Simulation summary

1. AlN, Zr_Al–Zn_Al pair, charge -1, spin 1/2, about Cs symmetry, nucleus: Al with 4 N at 1.82 to 1.90 Å, 3.14 Å from the atom with the most spin, mean of 2 alike: DD-PBE0 on HSE06 geometries (remark: the isotropic part lacks core polarization) ²⁷Al isotropic hyperfine coupling constant 4.01 MHz, axial part b of the aluminum-27 hyperfine interaction (A∥ = A_iso + 2b) 0.94 MHz
2. alpha-Al2O3 (space group R-3c), C on O's site next to Zn on Al's site, charge -1, spin 1, about C1 symmetry, nucleus: Al with 5 O at 1.87 to 2.01 Å and 1 C at 1.91 Å, 1.91 Å from the atom with the most spin: r²SCAN on HSE06 geometries (remark: the isotropic part lacks core polarization) ²⁷Al isotropic hyperfine coupling constant -29.6 MHz, axial part b of the aluminum-27 hyperfine interaction (A∥ = A_iso + 2b) 1.05 MHz